Computed values

## C$_{6}$H$_{10}$O$_{3}$ in P3$_{2}$, at p = 6 GPa
r2SCAN+D3(BJ) results
remark: without LO-TO splitting
highest-frequency Γ mode without LO–TO splitting: 3353 cm⁻¹

## Nb$_{2}$CoCu in I4/mmm
PBEsol results
remark: without LO-TO splitting
highest-frequency Γ mode without LO–TO splitting: 250 cm⁻¹

## V6RuCo in Pm-3
PET-OMat-S (machine-learned potential) results
remark: without LO-TO splitting
highest-frequency Γ mode without LO–TO splitting: 349 cm⁻¹

## IrCu$_{2}$Al$_{3}$ in P$\bar{3}$m1
MACE-MPA-0 (machine-learned potential) results
remark: without LO-TO splitting
highest-frequency Γ mode without LO–TO splitting: 325 cm⁻¹

## Nb$_{2}$Pt$_{2}$GeSi in Pmc2$_{1}$
PET-OMat-S (machine-learned potential) results
remark: without LO-TO splitting
highest-frequency Γ mode without LO–TO splitting: 404 cm⁻¹

## ZrNbV$_{2}$Ge$_{2}$ in P4mm
PET-OMat-S (machine-learned potential) results
remark: without LO-TO splitting
highest-frequency Γ mode without LO–TO splitting: 302 cm⁻¹

## Zr4Ni5Pt3Sn4 in P-43m
PBEsol results
remark: without LO-TO splitting
highest-frequency Γ mode without LO–TO splitting: 208 cm⁻¹

## TaMoCo10 in R-3
EAM (force field) results
remark: without LO-TO splitting
highest-frequency Γ mode without LO–TO splitting: 298 cm⁻¹

## PbZrSn$_{2}$O$_{7}$ in P2$_{1}$/m
MACE-MPA-0 (machine-learned potential) results
remark: without LO-TO splitting
highest-frequency Γ mode without LO–TO splitting: 747 cm⁻¹

## SrCrF$_{6}$ in Fm$\bar{3}$m
PBEsol results
remark: without LO-TO splitting
highest-frequency Γ mode without LO–TO splitting: 636 cm⁻¹

## C$_{7}$H$_{4}$NiO$_{2}$S$_{7}$ in C2/c, at p = 1 GPa
rVV10 results
remark: without LO-TO splitting
highest-frequency Γ mode without LO–TO splitting: 3047 cm⁻¹

## NbWMo$_{6}$ in P4/mmm
PET-OMat-S (machine-learned potential) results
remark: without LO-TO splitting
highest-frequency Γ mode without LO–TO splitting: 258 cm⁻¹

## Nb$_{2}$MoPt in P4/mmm
HSE06 results
remark: without LO-TO splitting
highest-frequency Γ mode without LO–TO splitting: 251 cm⁻¹

## NbNi$_{2}$Fe in P4/mmm
PBEsol results
remark: without LO-TO splitting
highest-frequency Γ mode without LO–TO splitting: 267 cm⁻¹

## C18H16N2O4 in P-1, at 4.5 GPa
rVV10 results
remark: without LO-TO splitting
highest-frequency Γ mode without LO–TO splitting: 3185 cm⁻¹

## CdHg$_{3}$Pb$_{2}$Si$_{2}$P$_{8}$ in C2
PET-OMAD-S (machine-learned potential) results
remark: without LO-TO splitting
highest-frequency Γ mode without LO–TO splitting: 483 cm⁻¹

## MnCo3 in P-6m2
PBEsol results
remark: doubtful; without LO-TO splitting
highest-frequency Γ mode without LO–TO splitting: 308 cm⁻¹

## Au2Pt7 in P-31m
HSE06 results
remark: without LO-TO splitting
highest-frequency Γ mode without LO–TO splitting: 161 cm⁻¹

## Co$_{2}$PtNi in P4/mmm
EAM (force field) results
remark: without LO-TO splitting
highest-frequency Γ mode without LO–TO splitting: 282 cm⁻¹

## Ni$_{2}$CoSi in F$\bar{4}$3m
MACE-MPA-0 (machine-learned potential) results
remark: without LO-TO splitting
highest-frequency Γ mode without LO–TO splitting: 279 cm⁻¹

## Au2CdSiS4 in I-42m
PET-MAD-S 1.6 (machine-learned potential) results
remark: without LO-TO splitting
highest-frequency Γ mode without LO–TO splitting: 470 cm⁻¹

## Co$_{3}$AuSn$_{6}$ in R$\bar{3}$m
PET-OMat-S (machine-learned potential) results
remark: without LO-TO splitting
highest-frequency Γ mode without LO–TO splitting: 198 cm⁻¹

## Rh$_{5}$CuAl$_{6}$ in Cmmm
SevenNet-l3i5 (machine-learned potential) results
remark: without LO-TO splitting
highest-frequency Γ mode without LO–TO splitting: 375 cm⁻¹

## BaSrCu$_{2}$S$_{2}$F$_{2}$ in P4mm
SevenNet-0 (machine-learned potential) results
remark: without LO-TO splitting
highest-frequency Γ mode without LO–TO splitting: 288 cm⁻¹